DFT results

DFT (PBEsol) run on Pb3CdSe4 (R-3m, no. 166), using the Pb3CdS4 cell parameters (remark: doubtful: the gap is so narrow that the bands may be crossed or inverted) finished: calculated lowest direct bandgap = 0.089 eV
HSE06@PBE run on Y2O2S (P-3m1), on the lattice of La2O2S finished: calculated lowest direct bandgap = 3.718 eV